DD-PBE0 on HSE06 geometries run on 4H-SiC in P6_3mc, S_C–C_Si, 4H polytype, C(h) and Si(k) sites, q = +1, S = 1/2, symmetry ~Cs finished: net spin on all the C atoms = 0.69 electrons, net spin on all the S atoms = 0.04 electrons, net spin on all the Si atoms = 0.26 electrons
optB88-vdW//rev-vdW-DF2 run on reaction Ru(Me-amd)2(CO)2* → Ru(CH3NC(CH3)NCH2)(Me-amd)(CO)2* + H* on Al-terminated RuAl(100) precovered with 1.9 Me-amd per nm², 1.61 nm² cell, Me-amd: N,N'-dimethylacetamidinate (remark: the same calculation in rev-vdW-DF2 missed its lab check on clean surfaces' barriers; any barrier to entering the layer is left out) finished: energy of the transition state relative to the gas-phase reactant = -0.94 eV
HISS run on interstitial H near the interface of Al2O3 on cation-terminated In0.5Ga0.5As(001), 0.1 Å into the amorphous Al2O3 from interface 1, the upper cation-terminated (001) face of In0.5Ga0.5As against Al2O3, bonded to 1 O at charge +1, bonded to 1 O at charge -1, Fermi level at the VBM of In0.5Ga0.5As, against H2 molecules (remark: one site in one model; its depth differs with its charge; not checked against measurements) finished: formation energy (charge +1) = -0.97 eV
RPBE run on Pt at the coincidence interface between Ru(0001) and β-Si3N4(0001), 1 solute per 1.58 nm², 25:3 surface unit cell match, twist angle 30°, Si3N4 strain 2.6% and 2.6% (remark: the same calculation in r2SCAN missed its lab check; an idealized interface, with no sites tried inside the Si3N4; the fracture surfaces are metastable; includes a transfer of charge that parted faces wouldn't have) finished: Rice-Wang change in the work of separation per solute atom (negative if embrittling) (solute on the Si3N4 fracture surface) = 1.44 eV